Calculated properties

Sc4TiCd5 (space group P4/mmm) | DFT-PBEsol | total magnetic moment per atom: 0.1 μB per atom
IrSn2 (space group I4/mcm) | BEEF-vdW (remark: doubtful: it includes the strain energy of another functional's geometry) | E_form: -0.2 eV atom⁻¹
tetragonal Fe2Co3Cu3 (space group #115) | DFT-PBEsol | total magnetic moment per atom: 1.3 μB per atom
UPdSb2 (space group P4/nmm) | PBEsol+SOC (remark: not the ground state) | D(E) averaged from about 0.2 eV below to about 0.2 eV above EF: 1.418 states/eV per atom | highest spin magnetic moment among all atomic sites: 1.345 μB | magnitude of the largest atomic orbital magnetic moment: 2.450 μB
trigonal Hg4Zn2S3Te3 (space group #156), at a pressure of 1.5 GPa | PET-MAD-S 1.6 (machine-learned potential) | V/N: 28 A^3/atom
monoclinic ordered In0.25Ga0.5Al0.25As (space group #6), +1.5% [100] uniaxial strain | DFT-PBEsol (remark: doubtful: the gap is so narrow that the bands may be crossed or inverted) | calculated band gap: 0.1 eV
orthorhombic Fe14AlSn (space group #65), (010)-plane biaxial strain: -2% | DFT-PBEsol | total magnetic moment per atom: 1.7 μB per atom
Nb7Sn (space group I4/mmm) | DFT (r2SCAN) | V/N: 18 A^3/atom
monoclinic ordered In0.75Ga0.25P0.75As0.25 (space group #8) | PET-OMAD-S (machine-learned potential) | V/N: 25 A^3/atom
tetragonal Co4Si (space group #87), ferromagnetic | PBEsol+SOC | total magnetic moment per atom: 0.9 μB per atom
hexagonal Mg2CoSn (space group #194), (0001)-plane biaxial strain: +0.5% | TPSS | D(E) averaged from about 0.2 eV below to about 0.2 eV above EF: 0.587 states/eV per atom
cubic SrMn7O12 | HSEsol | highest spin magnetic moment among all atomic sites: 3.864 μB
orthorhombic Li2CaAsP (space group #42), ordered variant in Fmm2 | DFT-PBEsol (remark: doubtful: it relaxed to a cell whose proportions differ from the given one's by over 8%) | V/N: 18 A^3/atom
monoclinic C2H4N2NiSe4 (space group #14) | rVV10 | density: 3.324 g/cc | average distance from each atom to its closest neighbor: 1.441 Å | cell parameter a: 8.076 Å | cell parameter along the b axis: 12.04 Å | unit-cell parameter c: 11.53 Å | interaxial angle β in the conventional cell: 129.8 degrees
cubic NbPt (space group #221) | DFT-PBEsol | V/N: 17 A^3/atom
Sr2Ni3 (space group P-3m1) | DFT-PBEsol | V/N: 24 A^3/atom